DFT-r2SCAN predicts that Pb2UO5 [C2/c] has a mean atomic volume of 16.7 Å³ per atom. DFT-r2SCAN predicts that ScMgAg2 [P4/mmm] has a mean atomic volume of 19.1 Å³ per atom. DFT-r2SCAN predicts that Bi2O5P [C2/c] has a mean atomic volume of 16.7 Å³ per atom. DFT-r2SCAN predicts that AuZr [P4/nmm] has a mean atomic volume of 19.9 Å³ per atom. r2SCAN+rVV10 gives Np2LiRb3S6 [C2/m] a mean atomic volume of 26.9 Å³ per atom. r2SCAN+rVV10 gives WTaS4 [Amm2] a mean atomic volume of 18.9 Å³ per atom. DFT-r2SCAN predicts that Cu4As [I4/m] has a mean atomic volume of 12.5 Å³ per atom. DFT-r2SCAN gives ordered ScMg0.2Zn0.8 [P4/mmm] a mean atomic volume of 19.5 Å³ per atom. DFT-r2SCAN gives Al3AgY [I-4m2] a mean atomic volume of 19.6 Å³ per atom. DFT-r2SCAN predicts that Ti5SiSb2 [I4/mcm] has a mean atomic volume of 17.3 Å³ per atom. r2SCAN+rVV10 predicts that Rb5Cr2S6 [C2/c] has a mean atomic volume of 32.2 Å³ per atom. DFT-r2SCAN gives AlMn3V2 [P4/mmm] a mean atomic volume of 13.8 Å³ per atom.